Simulation summary

AgCuBeSiTe4 (I-4) by HSE06+D3 -> calculated E_g 0.84 eV
monoclinic hafnium oxide, spin polarisation off by r²SCAN -> density ρ 10.10 g/cm^3, energy of cohesion 7.82 eV per atom; vs measured: HfO2 (monoclinic, P21/c): cohesive energy 7.81 eV per atom (atomization enthalpy at 298 K, thermochemical cycle); HfO2 (monoclinic, baddeleyite type, P21/c): density 10.108 g/cm³ (298 K, X-ray density)
Li2Sr4(O2)5 (P21/c), (3 0 -2) surface by r²SCAN -> ionization potential 4.58 eV
YbAl2Se4 (Cccm) by HSE -> calculated minimum direct band gap 2.88 eV, calculated E_g^SOC 2.28 eV
Zn38PdO40 (P3m1) by NEVPT2 -> position of the ³T_2(³F) band of Ni²⁺ 0.85 eV
Mg2HgF6 (P42/mnm) by r²SCAN -> density ρ 5.30 g/cm^3, signed distance to the hull of all other phases (positive above) 46 meV/atom, energy of cohesion 4.07 eV per atom
Cs7SbTe2 (P2/m) by r²SCAN+rVV10 -> magnetic moment 0.00 Bohr magnetons per atom
YMn3O5 (P63/mmc) by r²SCAN -> shear modulus μ 46 GPa, tensile modulus 125 GPa
Li2Pd2In (R-3m) by r²SCAN+rVV10 -> K_0 85 GPa
hexagonal lanthanum oxysulfide by HSE -> calculated minimum direct band gap 4.42 eV, calculated E_g^SOC 4.06 eV
Cs3ErAs2 (Ibam) by r²SCAN -> density ρ 4.60 g/cm^3, signed distance to the hull of all other phases (positive above) -5 meV/atom
calcium zirconate (R3c), (11-20) surface by r²SCAN -> ionization potential 6.18 eV
Li8Zn2As2Se3 (R-3m), neutral selenium vacancy by r²SCAN+rVV10 -> change in net magnetic moment per vacancy 0.00 Bohr magnetons
Fe2AlB2 (P2/m) by r²SCAN -> minimum site-exchange energy of two unlike atoms 2.19 eV
ordered K0.5Li0.5FeSi2O6 (C2/m) by r²SCAN+U -> K_0 78 GPa
K2Ni9In7Sb4 (R-3m) by r²SCAN+rVV10 -> density ρ 7.18 g/cm^3, signed distance to the hull of all other phases (positive above) 44 meV/atom, energy of cohesion 3.70 eV per atom, N(E_F) 0.48 per eV per atom
CsIn4As3Se2 (P42/mmc) by r²SCAN+rVV10 -> magnetic moment 0.00 Bohr magnetons per atom
Bi2Mg6O9 (P-1) by r²SCAN+U -> E_f -2.51 eV per atom
ordered Mg0.5Zn0.5BeSe1.5S0.5 (Pm) by HSE -> N_v*K* for holes (HSE06) 1.3, HSE06 hole effective mass along the lightest direction 0.25 mₑ, largest principal hole effective mass (HSE06) 1.44 mₑ, smallest HSE06 direct gap between the top two valence bands near the band edge 0.20 eV, assured hole complexity factor calculated with the HSE06 hybrid functional 1.3, assured hole density-of-states effective mass (HSE06) 0.66 mₑ
barium oxide (P-6m2) by HSE -> calculated E_g 3.47 eV; vs measured: BaO (rocksalt, Fm-3m): band gap 4.0 eV
Sc4Nb4F27 (P-1) by r²SCAN -> signed distance to the hull of all other phases (positive above) 30 meV/atom
β-tellurium trioxide by derived from a search for surface states (r²SCAN+rVV10) (remark: may differ on a face or cut of like energy) -> surface-to-bulk band gap ratio (semilocal DFT) 34 %
Ti2Be3Ga (P63/mmc) by r²SCAN -> density ρ 4.42 g/cm^3, signed distance to the hull of all other phases (positive above) -8 meV/atom, energy of cohesion 4.28 eV per atom, N(E_F) 0.42 per eV per atom
Y3Pd20Si6 (Fm-3m) by r²SCAN -> E_f -0.83 eV per atom
TiW3 (Immm), (1 0 3) surface by r²SCAN -> E_vac − E_F 3.90 eV
MgBeS2 (Pna21) by r²SCAN -> shear modulus μ 35 GPa, tensile modulus 92 GPa
TiCuZn7Al7P8S8 (R3m) by r²SCANh -> calculated E_g 1.42 eV
In2(O2)F4 (C2/m) by G0W0 with spin-orbit coupling -> calculated E_g 4.86 eV
Nd3BeAlS7 (P63), (0001) surface by r²SCAN -> E_surf 0.63 J/m²
zinc pyroarsenate (P21/c) by r²SCAN -> density ρ 4.88 g/cm^3, signed distance to the hull of all other phases (positive above) 4 meV/atom, energy of cohesion 4.07 eV per atom
YZnC6 (P6/mmm) by r²SCAN+D4 (remark: the magnetic order is undecided) -> magnetic moment 0.04 Bohr magnetons per atom
Cs2PdS (P63/mmc) by r²SCAN -> magnetic moment 0.00 Bohr magnetons per atom